AISe (space group R-3m) by DFT (r2SCAN) -> formation energy -0.47 eV/atom [lab value: AgInSe2 (I-42d): formation enthalpy = -241.8 kJ/mol]
Na<sub>2</sub>PtSe<sub>2</sub> (space group Cmc2<sub>1</sub>), +1.2% [010] uniaxial strain by GW (G₀W₀@r2SCAN) -> calculated smallest direct gap 2.615 eV
ordered MgSe<sub>0.5</sub>Te<sub>0.5</sub> (space group R3m) by DFT (r2SCAN) (remark: without LO-TO splitting) -> highest zone-center phonon 303 cm-1
AuCu<sub>4</sub>In<sub>2</sub>Sn (space group Pmm2) by optB86b-vdW -> density of states within about 0.4 eV of the Fermi level 0.371 states/eV per atom
Y2ZrN3 (space group P-3m1) by DFT-LDA (remark: without LO-TO splitting) -> highest zone-center phonon 523 cm-1
Ti2VMoC4 (space group R3m) by BEEF-vdW -> density of states within about 0.2 eV of the Fermi level 0.481 states/eV per atom
Sb2S3 (space group Pmn21) by HSE06+D3(BJ) (remark: without LO-TO splitting) -> highest zone-center phonon 350 cm-1
SrBaPCl (space group P3m1) by DFT (r2SCAN) -> density 3.312 g/cm³, mean distance to the nearest neighbour 3.101 Å, lattice constant a 4.566 Å, lattice constant c 8.093 Å, mean distance from the Ba site to its 4 nearest neighbours 3.102 Å
Ti<sub>3</sub>Ru<sub>5</sub> (space group P-6m2) by DFT (PBEsol) -> volume 14.2 Å³/atom
In<sub>2</sub>GaAl<sub>3</sub>Se<sub>3</sub>S<sub>3</sub> (space group P31m) by rVV10 -> formation energy -0.71 eV/atom
Hf<sub>2</sub>Au<sub>3</sub>Rh (space group P4mm) by DFT-LDA -> volume 16.9 Å³/atom
HfSiC<sub>2</sub> (space group P3m1), +1% axial strain along [0001] at fixed cross-section by DFT (r2SCAN) -> energy relative to the unstrained cell 1.039 meV/atom, uniaxial stress, positive in tension 2.631 GPa
MgGa<sub>2</sub>Se<sub>2</sub>Te<sub>2</sub> (space group C2) by BEEF-vdW -> transverse speed of sound in a polycrystal 1.930 km/s, elastic Debye temperature 204.8 K
V<sub>6</sub>CuPd (space group Pm-3) by BEEF-vdW -> volume 13.6 Å³/atom
RaSnO<sub>3</sub> (space group Pm-3m) by DFT (r2SCAN) (remark: doubtful: two programs disagree under PBEsol) -> static dielectric constant 17.0
Mn<sub>2</sub>Pt<sub>3</sub> (space group I4/mmm) by hybrid DFT (HSE06) (remark: not the ground state) -> magnetic moment 1.89 μB/atom
BaAu<sub>2</sub>Ga<sub>2</sub> (space group I4/mmm), +2.25% axial strain along [001] at fixed cross-section by PET-OMat-S (machine-learned potential) -> lowest optical phonon at the zone centre (negative if imaginary) 50.34 cm⁻¹
BaLaNO (space group R3m), +1% biaxial strain in the (10-10) plane by PBEsol+D4 -> volume 19.3 Å³/atom
RuCu3 (space group P-6m2) by hybrid DFT (HSE06) -> density of states within about 0.2 eV of the Fermi level 0.497 states/eV per atom
SnSi7 (space group Amm2), +0.75% uniaxial strain along [001] by B3PW91 -> calculated band gap 1.25 eV
Ba3Hf2SnO9 (space group P-3m1) by DFT (r2SCAN) (remark: doubtful) -> hole mass (harmonic mean over directions) 1.227 m_e
Co<sub>4</sub>AlInGaGe (space group Pmm2) by DFT (r2SCAN) -> volume 12.5 Å³/atom
Y<sub>2</sub>HfAs<sub>3</sub> (space group P-3m1) by DFT (PBEsol) -> formation energy -1.40 eV/atom
CaLa2Zn (space group P4/mmm), +1.6% biaxial strain in the (100) plane, other dimensions held by DFT (r2SCAN) (remark: without LO-TO splitting) -> highest zone-center phonon 127 cm-1
ordered Mg<sub>0.2</sub>Hg<sub>0.8</sub>S<sub>0.8</sub>Se<sub>0.2</sub> (space group R3m), (0001) biaxial strain, ε = +1.6% by DFT (r2SCAN) -> lowest optical phonon at the zone centre (negative if imaginary) 18.79 cm⁻¹
Mo3IrRhAl3 (space group P3m1) by DFT (PBEsol) -> volume 15.4 Å³/atom
Y<sub>6</sub>P<sub>3</sub>TeS<sub>2</sub> (space group C2/m), under +1.12% shear between [100] and [010] by r2SCAN+SOC -> calculated band gap 0.00 eV
ZnAgAl<sub>2</sub> (space group P4/mmm) by DFT-LDA -> density of states within about 0.2 eV of the Fermi level 0.332 states/eV per atom
VCo (space group P2/m) by DFT-LDA -> volume 11.0 Å³/atom
BaPb<sub>3</sub>F<sub>8</sub> (space group Pm-3m) by DFT (PBEsol) -> volume 17.6 Å³/atom
HfTi<sub>2</sub>O<sub>6</sub> (space group Cm) by TPSSh -> calculated smallest direct gap 3.470 eV
SrSF (space group C2/m) by SOGGA -> bulk modulus 55 GPa